amorphous gallium zinc oxide with an atomic Ga:Zn ratio of 1:2, Zn atom (bonded to 4 O; 3.25 Å from the defect) at an O vacancy (charge +2; the missing O was bonded to 1 Ga and 2 Zn; nearest metals Zn at 2.4 Å, Ga at 2.4 Å, Zn at 3.0 Å, Zn at 3.2 Å and Zn at 3.5 Å) | LAK on r2SCAN geometries (remark: such values missed their lab check; a learned potential made the glass) | electric quadrupole interaction constant C_Q(⁶⁷Zn): 17.4 MHz
BF₃ on unpassivated, bare Al(111), coverage 0.91 per nm², intact | vdW-DF2 (remark: the same calculation in r2SCAN+rVV10 missed its lab check) | adsorption energy, negative when adsorption is favourable: -0.19 eV
fluorine interstitial close to the amorphous Al₂O₃/amorphous InGaZn₄O₇ interface, 3.7 Å into the amorphous Al2O3 from interface 1, bonded to 1 Al at charge +1, bonded to 2 Al at charge -1, Fermi level at the VBM of amorphous InGaZn4O7, against F2 molecules | HISS (remark: one site in one model; not checked against measurements) | ΔE_f, charge state 0: -0.96 eV | ΔE_f, charge state -1: 0.07 eV
amorphous indium gallium oxide with an atomic In:Ga ratio of 1:1, O atom (neighbours Ga at 1.88 Å (which has 4 O), Ga at 1.95 Å (5 O), In at 2.09 Å (5 O)), defect-free, quenched sample 5 | LAK ΔSCF on r2SCAN geometries (remark: not checked against measurements; a learned potential made the glass) | E_B(O 1s) − ⟨E_B(O 1s, defect-free film)⟩: 0.56 eV
Si(100)-(2×1), with one H on each dimer atom, reaction Si-H* + Cu(hfac)(vtms) → Si-Cu(vtms)* + Hhfac (ligand exchange on a hydrogen-ended surface; vtms = vinyltrimethylsilane), 1.18 nm² cell | r2SCAN+rVV10 (remark: its k-points omit Γ, so the gap may be too wide) | highest occupied level of the slab relative to the vacuum level before the reaction: -5.25 eV | vacuum-referenced LUMO level of the slab prior to the reaction: -3.56 eV | highest occupied level of the slab relative to the vacuum level after the reaction and removal of any gaseous product: -4.16 eV | position of the reacted slab's lowest empty electronic state relative to E_vac after release of any product gas: -2.48 eV
ordered GeSe₀.₂₅S₀.₇₅ [P-1], Bᵢ center, an ordered alloy | r2SCAN+rVV10 with HSE06 band edges (remark: a lower state may be missing; a charge may not be stable) | (3+/2+) charge transition level above the VBM: 0.34 eV | (3+/2+) charge transition level below the CBM: 1.27 eV | (2+/+) charge transition level above the VBM: 0.36 eV | (2+/+) charge transition level below the CBM: 1.25 eV
monoclinic zirconium dioxide [P2₁/c], (Mg_{Zr}–Cl_{O}) defect complex, charge -2, spin 1/2, on the O site with 3 Zr at a mean 2.09 Å, about C1 symmetry, nucleus: O with 4 Zr at 2.12 to 2.29 Å, 2.12 Å from the atom with the most spin | DD-PBE0 on HSE06 geometries | isotropic hyperfine parameter a for ¹⁷O: 1.23 MHz | anisotropic part b of the ¹⁷O hyperfine interaction (A∥ = a_iso + 2b): -6.50 MHz | e²qQ/h for ¹⁷O: -0.36 MHz | net spin within the atom's Voronoi cell: 0.072 electrons
a-SiO₂ with free OH at 1.4 per nm², reaction Si* + 2 Ga(CH3)3(g) → [2 Ga in Si's place, with 2 CH3 adsorbed]* + Si(CH3)4(g) at a top Si atom (originally bonded to 4 O), 1.45 nm² cell | ωB97M-V//r2SCAN+rVV10 (remark: not checked against measurements; a state may be metastable; another Si also takes a fifth neighbour, which the equation doesn't show; one patch of a glass that a learned potential made; the site is in a strained three-membered ring; the surface is metastable, as it has a lower form) | conversion reaction energy: -1.69 eV
monoclinic Hf₀.₅Zr₀.₅O₂ (P21/c) alloyed with La and P at 3.12% and 3.12% of the metal sites, respectively, stress-free, one quasi-random Hf15Zr15LaPO64 cell | GGA-PBEsol (remark: not checked against measurements) | relative energy with respect to the ferroelectric Pca2_1 phase: -32.6 meV per formula unit
BN [F-43m], Ar migration by the interstitial mechanism, path: the lowest for long-range travel, charge 0 | GGA-PBEsol (remark: a rival form or path lies close; not checked against measurements) | ΔV_m (> 0 if the migration barrier rises under compression): 0.9 Å3 | dE_m/dε for in-plane biaxial strain, (001) plane (ε > 0 in tension, min. over orientations): -147 meV/% | rate of change of the diffusion barrier with equibiaxial tensile strain in the (001) plane, highest value over orientations: 24 meV/% | minimum strain derivative of the migration barrier over orientations, uniaxial stress along [110] (tensile strain positive): -188 meV/% | maximum strain derivative of the migration barrier over orientations, uniaxial stress along [110] (tensile strain positive): 211 meV/%
Sb diffusion along the (11-21)[1-100] symmetric tilt grain boundary in hcp Ru | RPBE (remark: the same calculation in r2SCAN missed its lab check) | diffusion barrier of the Sb_RuV_Ru pair along [1-100]: 1.77 eV | diffusion barrier of the Sb_RuV_Ru pair along [11-2-6]: 1.77 eV
S_Si in ScSi(010) (Sc-terminated, site depth 0.4 Å), axes c < a < b, S relaxes off the site | rev-vdW-DF2 | vertical position of S above the clean surface's outermost atoms: 1.10 Å | off-centre displacement of the sulfur atom: 1.50 Å | nearest S–Sc separation: 2.69 Å | Bader charge on S: -1.36 e | maximum relaxation distance of any host atom: 0.24 Å
gaseous Mn(SiH3)(CO)5, name: pentacarbonyl(silyl)manganese | binary-encounter-Bethe (BEB) theory on G0W0 levels//ωB97X-D3(BJ) (remark: not checked against measurements) | k_iz (Maxwellian, T_e = 2 eV): 4.9e-16 m³/s | k_iz (Maxwellian, T_e = 3 eV): 3.7e-15 m³/s | k_iz (Maxwellian, T_e = 5 eV): 2.5e-14 m³/s | k_iz (Maxwellian, T_e = 10 eV): 1.4e-13 m³/s
copper dialuminide [I4/mcm], random substitution of copper by platinum, 2.9 per 100 lattice sites, or 9% of the Cu sites | GGA-PBEsol | ρ: 4.88 g/cc | ΔV/V_0 vs. the defect-free crystal with equal site count (uncertainty ≥ 0.5 percentage points): 0.9 %
amorphous In-Ga oxide (In:Ga = 1:5), O atom (neighbours Ga at 1.93 Å (which has 5 O), In at 2.02 Å (4 O), In at 2.11 Å (5 O); 3.42 Å from the defect) at interstitial H (charge -1; as H on metal; nearest metals In at 1.8 Å, In at 2.0 Å, Ga at 2.8 Å, Ga at 2.8 Å and In at 3.2 Å) | r²SCAN (remark: not checked against measurements; a learned potential made the glass; usually not the lowest form at this charge; includes a lasting rearrangement of the glass; without the cell's charged background, about 0.2 eV higher per unit of positive charge; with the core hole its sign may differ) | initial-state chemical shift of the O 1s binding energy from its mean in the defect-free film: -0.33 eV | initial-state O 1s core-level binding energy shift relative to the same atom in the defect-free structure: -0.63 eV
CuAu-I ordered In₀.₅Ga₀.₅As, (Vac_{As}–Zn_{Ga}) defect complex, an ordered alloy, in its lowest form at each charge | DD-r2SCAN (remark: one charge would lose its carrier to a band; not checked against measurements) | (2+/0) charge transition level above the VBM: -0.05 eV | pressure coefficient of ε(+2/0) − E_V: -108 meV/GPa | pressure coefficient of the (+2/0) transition level relative to the conduction band, as depth below the CBM: 207 meV/GPa
the reaction Al(Me-amd)(CH3)* → Al(CH3)* + Me-amd* on Al-terminated NiAl(100), Me-amd: N,N'-dimethylacetamidinate | r2SCAN+rVV10//rev-vdW-DF2 (remark: the same calculation in rev-vdW-DF2 missed its lab check) | E_a from the adsorbed reactant: 0.78 eV
individual Ni adatom at the Ag(111) B-step with triangular microfacets | r2SCAN+rVV10 | adatom energy at the step bottom relative to the terrace: -0.666 eV
amorphous indium gallium oxide with an atomic In:Ga ratio of 3:1, O atom (bonded to 3 In at 2.07 to 2.14 Å) (the higher in coupling of 2 such), defect-free, quenched sample 5 | r2SCAN with semicore states (remark: such values missed their lab check; a learned potential made the glass) | ¹⁷O quadrupole coupling C_Q (eQV_zz/h): 6.16 MHz
tungsten [Im-3m], Ir diffusion via vacancies, on W's site, paired with a vacancy of W | r²SCAN | Bader charge on Ir at the saddle point: -1.37 e | local magnetic moment on Ir in the transition state: 0 Bohr magnetons | relaxation volume at the saddle point: -6.5 Å3 | nearest iridium-tungsten distance at the transition state: 2.65 Å
OH-terminated amorphous InGaZnO₄ (6.9 OH nm⁻²), O atom (in F4HMoO; bonded to H and Mo, and to Ga of the surface) of the adsorbed product of the step O-MoF5* + H2O → O-MoF4(OH)* + HF (earlier: MoF6 binds at O-H and loses F as HF), coverage 0.86 per nm² | r2SCAN on r2SCAN+rVV10 geometries (remark: one small patch, and a learned potential made the glass; the surface is metastable, as it has a lower form; the product may have lower forms) | ground-state Bader charge of O: -1.19 e | final-state partial charge on O from Bader analysis, including the charge of the core hole: -0.82 e | Bader electrons gained by the adsorbate upon core-hole creation (overestimates the charge transfer): 0.29
gaseous SbOCl, name: chlorooxoantimony | G0W0@ωB97X-D3(BJ)//ωB97X-D3(BJ) (remark: not checked against measurements) | BE of occupied level 2 (levels counted from the highest, degeneracies grouped): 11.2 eV | BE of occupied level 3 (levels counted from the highest, degeneracies grouped): 11.3 eV | BE of occupied level 4 (levels counted from the highest, degeneracies grouped): 12.5 eV | BE of occupied level 5 (levels counted from the highest, degeneracies grouped): 12.6 eV | BE of occupied level 6 (levels counted from the highest, degeneracies grouped): 13.4 eV | BE of occupied level 7 (levels counted from the highest, degeneracies grouped): 17.5 eV
the reaction SiHBr* → SiBr* + H* on Si-terminated HfSi(210) (axes b < c < a) | optB88-vdW//rev-vdW-DF2 (remark: the same calculation in rev-vdW-DF2 missed its lab check) | E_a from the adsorbed reactant: 0.44 eV
gaseous W(C6H6)2, name: bis(benzene)tungsten | G0W0@ωB97X-D3(BJ)//ωB97X-D3(BJ) (remark: not checked against measurements) | BE of occupied level 13 (levels counted from the highest, degeneracies grouped): 19.5 eV | BE of occupied level 14 (levels counted from the highest, degeneracies grouped): 23.5 eV | BE of occupied level 15 (levels counted from the highest, degeneracies grouped): 25.9 eV | BE of occupied level 16 (levels counted from the highest, degeneracies grouped): 26.5 eV
a-InGaZnO (In:Ga:Zn = 3:1:1), Ga atom (bonded to 4 O at 1.82 to 1.89 Å) (the higher in coupling of 2 such), defect-free, quenched sample 8 | LAK on r2SCAN geometries (remark: such values missed their lab check; a learned potential made the glass) | nuclear quadrupole coupling constant C_Q of ⁷¹Ga: 14.7 MHz
amorphous indium zinc oxide with an atomic In:Zn ratio of 1:2, O atom (bonded to 4 Zn; 2.97 Å from the defect) at interstitial H (charge +1; as a hydroxyl; nearest metals Zn at 2.5 Å, In at 2.6 Å, Zn at 2.6 Å, Zn at 2.6 Å and In at 3.0 Å) | HSE06 on r2SCAN geometries (remark: such values missed their lab check; a learned potential made the glass; includes a lasting rearrangement of the glass) | ¹⁷O quadrupole coupling C_Q (eQV_zz/h): 1.25 MHz
alpha-aluminum oxide, Coᵢ center, charge +2, spin 3/2, about Ci symmetry, nucleus: Al with 6 O at 1.83 to 2.03 Å, 3.7 Å from the atom with the most spin, mean of 2 alike | HSE (remark: the isotropic part lacks core polarization) | smallest-magnitude principal value of the ²⁷Al hyperfine tensor: 0.54 MHz | ²⁷Al principal hyperfine constant A_ii (middle in magnitude): 0.64 MHz | largest-magnitude principal value of the ²⁷Al hyperfine tensor: 2.02 MHz
β-gallium(III) oxide [C2/m], (Mg_{Ga}–Cl_{O}) defect complex, charge +1, spin 1/2, on the O site with 3 Ga at a mean 1.91 Å and the Ga site with 6 O at a mean 2.00 Å, about C1 symmetry, nucleus: Mg with 5 O at 1.95 to 2.17 Å and 1 Cl at 2.40 Å, part of the defect, 2.17 Å from the atom with the most spin | HSE | net spin within the atom's Voronoi cell: -0.004 electrons | spin-up minus spin-down s occupation in the atom's PAW sphere: -0.001 electrons | PAW-sphere p spin population of the atom: -0.001 electrons
Si(SiH₃)₃-Br + HF₂⁻ (Si-Br cleavage in water, cluster model of halogen-etched Si), 1 further explicit water, etchant at 1 mol/L, associative path | r2SCAN-D4/SMD//B3LYP-D4 (remark: this method missed its lab check; rough, as its top isn't a saddle; with so few waters the barrier may be far off) | largest free energy barrier at 25 °C measured from the reactants or any preceding minimum: 32.8 kJ/mol | decadic logarithm of the Eyring–Polanyi rate per bond in s⁻¹ at 25 °C with etchant at 1 mol dm⁻³: 7.0
ZrSiO₄ glass, reaction Si-O + NH3 → Si-NH2 + H-O of one molecule with one Si-O bond, at one 1.64 Å bond picked as typical, with the attacked Si bonded to 4 O, and the leaving O to 2 Si at an angle of 120° to the bond | r2SCAN+rVV10 (remark: a learned potential made the glass; other bonds change too; the highest of 2 saddles) | zero-point energy correction to the transition-state energy relative to the free gas and the empty glass: 0.05 eV
a-InGaZnO (In:Ga:Zn = 1:4:1), Ga atom (bonded to 5 O; 3.58 Å from the defect) at an O vacancy holding two H (charge 0; as two H on metals; the missing O was bonded to 1 In, 1 Ga and 1 Zn; nearest metals Ga at 1.7 Å, Zn at 2.1 Å, In at 2.3 Å, Ga at 3.3 Å and Ga at 3.7 Å) | HSE06 on r2SCAN geometries (remark: such values missed their lab check; a learned potential made the glass) | nuclear quadrupole coupling constant C_Q of ⁷¹Ga: 15.3 MHz
gaseous TaCl2(OH), name: dichloro(hydroxo)tantalum | G0W0@ωB97X-D3(BJ)//ωB97X-D3(BJ) (remark: not checked against measurements; a ground state's spin is unsure; spin-contaminated) | BE of occupied level 1 (levels counted from the highest, degeneracies grouped): 7.1 eV | BE of occupied level 2 (levels counted from the highest, degeneracies grouped): 12.2 eV | BE of occupied level 3 (levels counted from the highest, degeneracies grouped): 12.6 eV | BE of occupied level 4 (levels counted from the highest, degeneracies grouped): 12.9 eV | BE of occupied level 5 (levels counted from the highest, degeneracies grouped): 13.7 eV | BE of occupied level 6 (levels counted from the highest, degeneracies grouped): 13.9 eV